* ordered CuGa0.5Al0.5Se2 (I-42m, #121): MACE-MPA-0 (machine-learned potential) mean atomic volume 22.4 Å3/atom
* VTe2 (vanadium ditelluride) (P-6m2, #187), biaxially strained by +2% in the (0001) plane, cell otherwise fixed: rVV10 (remark: without LO-TO splitting) top zone-centre optical mode 262 cm-1
* Tl2Pb2S3 (C2/m, #12), (001) plane strained biaxially by +1%: r2SCAN+rVV10 (remark: without LO-TO splitting) top zone-centre optical mode 249 cm-1
* YSc4 (I4/mmm, #139): PBEsol+SOC calculated band gap 0.00 eV
* Mg4CoNiO6 (C2/m, #12): r²SCAN (remark: doubtful) average electron effective mass 8.97 m_e
* ordered Ga0.75Al0.25P0.25As0.75 (R3m, #160): GFN1-xTB (tight binding) (remark: without LO-TO splitting) top zone-centre optical mode 341 cm-1
* RuAl5 (Pmmm): r²SCAN density of states N(E) averaged over approximately EF ± 0.2 eV 0.380 states/eV per atom
* BiSbIn2O6 (Pmn2_1, #31), +1% uniaxial deformation along [001]: PBEsol (remark: without LO-TO splitting) top zone-centre optical mode 555 cm-1